Simulation summary

Compound & Case & Functional & Remark & Result \\
\hline
amorphous InGaZnO_x (In/Ga/Zn molar ratio 5/1/6) & Zn atom (bonded to 4 O; 3.88 Å from the defect) at an O vacancy (charge 0; the missing O was bonded to 2 In and 2 Zn; nearest metals In at 1.7 Å, Zn at 1.7 Å, In at 2.4 Å, Zn at 2.7 Å and Zn at 3.1 Å) & LAK on r2SCAN geometries & such values missed their lab check; a learned potential made the glass & zinc-67 quadrupolar coupling C_Q 7.5 MHz \\
InGaZnO4 quenched into the amorphous state at 3 K ps⁻¹ & Zn atom (bonded to 4 O and 1 H; to 4 O without the defect; 1.89 Å from the defect) at an O vacancy holding one H (charge -1; as H on metal; the missing O was bonded to 2 Ga and 2 Zn; nearest metals Ga at 1.6 Å, Zn at 1.7 Å, Zn at 2.0 Å, Ga at 2.5 Å and Zn at 3.4 Å) & r²SCAN & such values missed their lab check; a learned potential made the glass; it may ionize in a larger cell; metals trap two of the electrons, and in HSE06 such forms are almost never as stable as charge +1 & zinc-67 quadrupolar coupling C_Q -15.5 MHz; asymmetry parameter of the nuclear quadrupole interaction 0.36 \\
amorphous InGaZnO_x (In/Ga/Zn molar ratio 1/1/2) & Zn atom (bonded to 4 O; 3.89 Å from the defect) at an O vacancy holding two H (charge 0; as two H on metals; the missing O was bonded to 1 In, 1 Ga and 2 Zn; nearest metals In at 2.1 Å, Zn at 2.1 Å, Zn at 2.1 Å, Ga at 2.5 Å and Zn at 3.4 Å) & LAK on r2SCAN geometries & such values missed their lab check; a learned potential made the glass & zinc-67 quadrupolar coupling C_Q 23.1 MHz \\
amorphous InGaZnO_x (In/Ga/Zn molar ratio 3/1/1) & Zn atom (bonded to 4 O; 2.96 Å from the defect) at interstitial H (charge -1; as H on metal; nearest metals Ga at 1.8 Å, In at 1.9 Å, Zn at 3.0 Å, In at 3.4 Å and In at 3.4 Å) & r²SCAN & such values missed their lab check; a learned potential made the glass; usually not the lowest form at this charge & zinc-67 quadrupolar coupling C_Q 18.4 MHz; asymmetry parameter of the nuclear quadrupole interaction 0.39 \\
amorphous In-Ga-Zn oxide (In:Ga:Zn = 1:3:2) & Zn atom (bonded to 4 O; 2.32 Å from the defect) at interstitial H (charge -1; as H on metal; nearest metals Ga at 1.6 Å, Zn at 2.3 Å, Zn at 2.4 Å, Ga at 2.7 Å and Zn at 3.1 Å) & HSE06 on r2SCAN geometries & such values missed their lab check; a learned potential made the glass; usually not the lowest form at this charge & zinc-67 quadrupolar coupling C_Q 32.6 MHz \\
amorphous In-Zn oxide (In:Zn = 2:1) & Zn atom (bonded to 4 O; to 5 O without the defect; 3.48 Å from the defect) at an O vacancy holding two H (charge 0; as two H on metals; the missing O was bonded to 4 In; nearest metals In at 2.1 Å, In at 2.3 Å, In at 2.4 Å, In at 2.8 Å and Zn at 3.7 Å) & HSE06 on r2SCAN geometries & such values missed their lab check; a learned potential made the glass & zinc-67 quadrupolar coupling C_Q 30.3 MHz \\
amorphous Ga-Zn mixed oxide with a molar Ga-to-Zn ratio of 1:1 & Zn atom (bonded to 4 O; 3.57 Å from the defect) at an O vacancy holding one H (charge +1; as H on metal; the missing O was bonded to 2 Ga and 2 Zn; nearest metals Ga at 1.8 Å, Ga at 2.1 Å, Zn at 2.4 Å, Zn at 2.4 Å and Zn at 3.5 Å) & LAK on r2SCAN geometries & such values missed their lab check; a learned potential made the glass; the sign means little, as η is near 1 & zinc-67 quadrupolar coupling C_Q 13.3 MHz \\
amorphous In-Zn mixed oxide with a molar In-to-Zn ratio of 1:2 & Zn atom (bonded to 5 O at 1.99 to 2.21 Å), melt-quench model no. 7, without defects & LAK on r2SCAN geometries & such values missed their lab check; a learned potential made the glass & zinc-67 quadrupolar coupling C_Q 12.0 MHz \\
amorphous InGaZnO_x (In/Ga/Zn molar ratio 1/1/4) & Zn atom (with a share of the trapped electrons; neighbours O at 2.00, 2.07, 2.14 and 2.25 Å; nearest metal In at 2.65 Å; 2.74 Å from the defect) at interstitial H (charge -1; as a hydroxyl; nearest metals Ga at 2.4 Å, Ga at 2.6 Å, Ga at 2.6 Å, Zn at 2.7 Å and Zn at 2.8 Å) & r²SCAN & such values missed their lab check; a learned potential made the glass; it may ionize in a larger cell; metals trap two of the electrons, and in HSE06 such forms are almost never as stable as charge +1; includes a lasting rearrangement of the glass & zinc-67 quadrupolar coupling C_Q -11.4 MHz; asymmetry parameter of the nuclear quadrupole interaction 0.67 \\
amorphous Ga-Zn oxide (Ga:Zn = 1:5) & Zn atom (bonded to 5 O; to 4 O without the defect; 3.57 Å from the defect) at an O vacancy (charge 0; the missing O was bonded to 1 Ga and 2 Zn; nearest metals Zn at 1.6 Å, Zn at 1.6 Å, Ga at 1.6 Å, Zn at 3.2 Å and Zn at 3.4 Å) & LAK on r2SCAN geometries & such values missed their lab check; a learned potential made the glass & zinc-67 quadrupolar coupling C_Q -22.2 MHz \\
amorphous InGaZnO_x (In/Ga/Zn molar ratio 1/3/6) & Zn atom (bonded to 4 O at 1.90 to 2.32 Å), melt-quench model no. 8, without defects & LAK on r2SCAN geometries & such values missed their lab check; a learned potential made the glass; the sign means little, as η is near 1 & zinc-67 quadrupolar coupling C_Q 31.8 MHz \\
amorphous In-Zn mixed oxide with a molar In-to-Zn ratio of 1:3 & Zn atom (neighbours O at 1.94, 2.00 and 2.04 Å; H at 1.58 Å; nearest metal Zn at 2.95 Å; 1.58 Å from the defect) at interstitial H (charge -1; as H on metal; nearest metals Zn at 1.6 Å, In at 1.9 Å, Zn at 2.4 Å, Zn at 3.1 Å and Zn at 3.4 Å) & r²SCAN & such values missed their lab check; a learned potential made the glass; usually not the lowest form at this charge; the sign means little, as η is near 1 & zinc-67 quadrupolar coupling C_Q 15.5 MHz; asymmetry parameter of the nuclear quadrupole interaction 0.92 \\